First-principles data

r²SCAN+D3(BJ) predicts that ordered TiS₀.₅Se₀.₅Te [P3m1] has a D(E) averaged from about 0.4 eV below to about 0.4 eV above E_F of 0.466 states/eV per atom.

LDA predicts that Ta₁₀AgAu [C2/m] has a D(E) averaged from about 0.4 eV below to about 0.4 eV above E_F of 0.963 states/eV per atom.

PBEsol gives Ta₂NbWGe₂Si₆ [I4mm] a D(E) averaged from about 0.4 eV below to about 0.4 eV above E_F of 0.271 states/eV per atom, a Hill shear modulus of 157.9 GPa, a Hill-averaged Young's modulus of 370.9 GPa, a max. Γ phonon freq. (computed cell) of 368.6 cm⁻¹, a Poisson's ratio (Hill) of 0.175 and a longitudinal sound velocity v_l (polycrystalline) of 6.642 km/s.

LDA predicts that Ni₂VSi₃ [P4̄m2] has a D(E) averaged from about 0.4 eV below to about 0.4 eV above E_F of 0.661 states/eV per atom.

WC gives HfScAu₈Zn₂ [P1̄] a D(E) averaged from about 0.4 eV below to about 0.4 eV above E_F of 0.346 states/eV per atom.

WC gives Hf6N2O [P-31m] a D(E) averaged from about 0.4 eV below to about 0.4 eV above E_F of 0.661 states/eV per atom.

LDA predicts that ordered Zr₀.₅Ti₀.₅SeS [P2/m] has a D(E) averaged from about 0.4 eV below to about 0.4 eV above E_F of 0.239 states/eV per atom.

r2SCAN gives Y₂ZrScSn₄ [Cm] a D(E) averaged from about 0.4 eV below to about 0.4 eV above E_F of 0.466 states/eV per atom, a max. Γ phonon freq. (computed cell) of 206.3 cm⁻¹ and an YScSn₂–YZrSn₂ mixing energy (Amm2 endmembers as reference) of -3.206 meV per atom.

LDA predicts that In₆Sb₃Te₂Se [C2/m] has a D(E) averaged from about 0.4 eV below to about 0.4 eV above E_F of 0.396 states/eV per atom.

LDA gives ScPdAu [I4mm] a D(E) averaged from about 0.4 eV below to about 0.4 eV above E_F of 0.529 states/eV per atom.

PBEsol predicts that NiTa₂S₆ [P4₂/mnm] has a D(E) averaged from about 0.4 eV below to about 0.4 eV above E_F of 0.470 states/eV per atom and a max. Γ phonon freq. (computed cell) of 447.9 cm⁻¹.

r²SCAN+rVV10 gives Hf2TaN3 [C2/m] a D(E) averaged from about 0.4 eV below to about 0.4 eV above E_F of 0.311 states/eV per atom.

r2SCAN gives ZrTiNbAu [Cmm2] a D(E) averaged from about 0.4 eV below to about 0.4 eV above E_F of 1.004 states/eV per atom and a max. Γ phonon freq. (computed cell) of 248.7 cm⁻¹.

rev-vdW-DF2 gives TaGeAs [P3₂12] a D(E) averaged from about 0.4 eV below to about 0.4 eV above E_F of 0.452 states/eV per atom, a Hill shear modulus of 70.57 GPa, a Hill-averaged Young's modulus of 181.2 GPa, a max. Γ phonon freq. (computed cell) of 227.8 cm⁻¹, a Poisson's ratio (Hill) of 0.284 and a longitudinal sound velocity v_l (polycrystalline) of 4.657 km/s.

r²SCAN+D3(BJ)-ATM predicts that YHgGa2Al [F222] has a D(E) averaged from about 0.4 eV below to about 0.4 eV above E_F of 0.340 states/eV per atom.

WC predicts that SrPdSiGe₂ [Fmm2] has a D(E) averaged from about 0.4 eV below to about 0.4 eV above E_F of 0.340 states/eV per atom.

PBEsol gives LuCoC₂ [Amm2] a D(E) averaged from about 0.4 eV below to about 0.4 eV above E_F of 0.424 states/eV per atom and a max. Γ phonon freq. (computed cell) of 1327 cm⁻¹.

PBEsol predicts that Y₂AlN [C2/m] has a D(E) averaged from about 0.4 eV below to about 0.4 eV above E_F of 0.571 states/eV per atom and a max. Γ phonon freq. (computed cell) of 411.9 cm⁻¹.

HSE06 predicts that HfNbTiN3 [P312] has a D(E) averaged from about 0.4 eV below to about 0.4 eV above E_F of 0.392 states/eV per atom.

r2SCAN gives LaTa₂Ru₃ [P4/mmm] a D(E) averaged from about 0.4 eV below to about 0.4 eV above E_F of 0.557 states/eV per atom and a max. Γ phonon freq. (computed cell) of 232.7 cm⁻¹.

LAK gives Y2SbSe [C2/m] a D(E) averaged from about 0.4 eV below to about 0.4 eV above E_F of 0.373 states/eV per atom.

WC gives Zr₂Au [C2/m] a D(E) averaged from about 0.4 eV below to about 0.4 eV above E_F of 0.695 states/eV per atom.

r2SCAN predicts that CsAg₂Bi [Pmmn] has a D(E) averaged from about 0.4 eV below to about 0.4 eV above E_F of 0.150 states/eV per atom and a max. Γ phonon freq. (computed cell) of 157.8 cm⁻¹.

r2SCAN predicts that V₃Mn₂Pd [P4/mmm] has a D(E) averaged from about 0.4 eV below to about 0.4 eV above E_F of 0.718 states/eV per atom and a max. Γ phonon freq. (computed cell) of 350.0 cm⁻¹.